With r²SCAN, we obtain for Zr2GaSi2 (C2/c) a density of electronic states g(E) within roughly 0.2 eV on either side of the Fermi level of 0.456 states/eV per atom.
With r2SCAN+rVV10, we obtain for WCu2Ni (P4/mmm) a density of electronic states g(E) within roughly 0.2 eV on either side of the Fermi level of 1.224 states/eV per atom and a ⟨vF⟩ of 2.690 10⁵ m/s.
With r²SCAN, we obtain for Sc3HfZn4 (P4/mmm) a density of electronic states g(E) within roughly 0.2 eV on either side of the Fermi level of 0.752 states/eV per atom.
With r2SCAN+rVV10, we obtain for Au2Ag3 (R-3m) a density of electronic states g(E) within roughly 0.2 eV on either side of the Fermi level of 0.258 states/eV per atom.
Calculations on IrPtSi (P4/nmm, no. 129) with r²SCAN yield a density of electronic states g(E) within roughly 0.2 eV on either side of the Fermi level of 0.444 states/eV per atom, a Drude ħω_p (rms average over x, y and z) of 4.752 eV, an in-plane Drude plasma frequency of 4.812 eV, a Drude plasma energy ħω_p along the c axis of 4.630 eV, a mean ρ0 × λ over crystal directions of 12.45 10⁻¹⁶ Ω m² and a ρ0λ within the basal plane of 11.96 10⁻¹⁶ Ω m².
Calculations on PtIrPr (Imma, no. 74) with LDA yield a density of electronic states g(E) within roughly 0.2 eV on either side of the Fermi level of 3.304 states/eV per atom, a DOS spin polarization near EF of 77.34 % and a maximum spin magnetic moment on a single atom of 1.944 μ_B.
With PBEsol, we obtain for Os3As2 (P-3m1, no. 164) (shear strain of +3% between the [0001] and [11-20] directions) a density of electronic states g(E) within roughly 0.2 eV on either side of the Fermi level of 0.702 states/eV per atom, an energy relative to the unstrained structure of 4.035 meV per atom and a σ_shear of 2.754 GPa.
Calculations on RhTa (P4/mmm, no. 123) with PBEsol yield a density of electronic states g(E) within roughly 0.2 eV on either side of the Fermi level of 0.742 states/eV per atom, a ⟨vF⟩ of 6.268 10⁵ m/s, a G_VRH of 95.13 GPa, an E_VRH of 254.5 GPa, an elastic modulus C11 of 427.6 GPa and an elastic modulus C12 of 148.5 GPa.
With r2SCAN+rVV10, we obtain for WReS3Se (P3m1) a density of electronic states g(E) within roughly 0.2 eV on either side of the Fermi level of 0.464 states/eV per atom.
Calculations on NbHf2Si (P4/mmm, no. 123) with r²SCAN yield a density of electronic states g(E) within roughly 0.2 eV on either side of the Fermi level of 0.691 states/eV per atom, a ⟨vF⟩ of 3.683 10⁵ m/s, a Drude ħω_p (rms average over x, y and z) of 4.183 eV, an in-plane Drude plasma frequency of 4.437 eV, a mean ρ0 × λ over crystal directions of 11.93 10⁻¹⁶ Ω m² and a ρ0λ within the basal plane of 10.31 10⁻¹⁶ Ω m².
Calculations on LaTaSbO (P4/nmm) with TM yield a density of electronic states g(E) within roughly 0.2 eV on either side of the Fermi level of 0.557 states/eV per atom.
Calculations on SnInZn2Pd4 (P4/mmm, no. 123) with HSE06 yield a density of electronic states g(E) within roughly 0.2 eV on either side of the Fermi level of 0.263 states/eV per atom.
Calculations on Mo2SiGe (Pmmm) with BEEF-vdW yield a density of electronic states g(E) within roughly 0.2 eV on either side of the Fermi level of 0.859 states/eV per atom, a ⟨vF⟩ of 5.010 10⁵ m/s, a Drude ħω_p (rms average over x, y and z) of 7.223 eV and a mean ρ0 × λ over crystal directions of 5.911 10⁻¹⁶ Ω m².
With PBEsol, we obtain for Co3Sn2Ge2 (Immm) a density of electronic states g(E) within roughly 0.2 eV on either side of the Fermi level of 0.703 states/eV per atom, a DOS spin polarization near EF of -19.60 % and a maximum spin magnetic moment on a single atom of 0.272 μ_B.
With PBEsol, we obtain for InAuBaGe2 (I4mm, no. 107) a density of electronic states g(E) within roughly 0.2 eV on either side of the Fermi level of 0.365 states/eV per atom, a G_VRH of 28.29 GPa, an E_VRH of 74.24 GPa, an elastic modulus C11 of 98.77 GPa, an elastic modulus C12 of 51.14 GPa and an elastic modulus C13 of 49.66 GPa.
Calculations on AgLa2 (I4/mmm, no. 139) with PBEsol (remark: doubtful) yield a density of electronic states g(E) within roughly 0.2 eV on either side of the Fermi level of 1.099 states/eV per atom.